Task: estimate the PET-MAD-S 1.6 (machine-learned potential) result for Al1 F6 Li1 Mg1 (space group P312).
Answer: lowest optical phonon at the zone centre (negative if imaginary) 191.4 cm⁻¹

Q: What does PET-OMat-S (machine-learned potential) give for ordered Ta1.5Nb1.5Sb (space group Pmm2)?
A: The lowest optical phonon at the zone centre (negative if imaginary) is 85.00 cm⁻¹.

Task: estimate the GGA-PBEsol result for ordered Ba0.5Sr0.5ZrO3 (space group Fm-3m).
Answer: lowest optical phonon at the zone centre (negative if imaginary) -145.2 cm⁻¹

Q: What does SevenNet-0 (machine-learned potential) give for AuTaO4 (space group P2/c)?
A: The lowest optical phonon at the zone centre (negative if imaginary) is 35.79 cm⁻¹.

Task: estimate the PET-OMAD-S (machine-learned potential) result for Heusler TiFe2Sn (space group Fm-3m) (-1% biaxial strain in the (001) plane).
Answer: lowest optical phonon at the zone centre (negative if imaginary) 225.9 cm⁻¹

Q: What does GGA-PBE give for antifluorite K2O (space group Fm-3m)?
A: The lowest optical phonon at the zone centre (negative if imaginary) is 149.6 cm⁻¹, the mean electronic relative permittivity is 3.184, the long-wavelength refractive index (mean over directions) is 1.784 and the birefringence (extraordinary less ordinary index) is 0.000.

Task: estimate the r²SCAN result for AuCu3-type ThSn3 (space group Pm-3m) (-3% biaxial strain in the (001) plane, other dimensions held).
Answer: lowest optical phonon at the zone centre (negative if imaginary) 77.66 cm⁻¹

Task: estimate the PET-OMat-S (machine-learned potential) result for Co1 Fe1 Ni2 (space group I-4m2).
Answer: lowest optical phonon at the zone centre (negative if imaginary) 196.0 cm⁻¹